[r2SCAN] wurtzite GaN with Be on 4.17% of the cation sites and Si on 4.17% of the cation sites, stress-free, one quasi-random Ga44Be2Si2N48 cell (remark: not checked against measurements): static dielectric constant perpendicular to c at fixed strain = 9.66, static dielectric constant along c at fixed strain = 10.70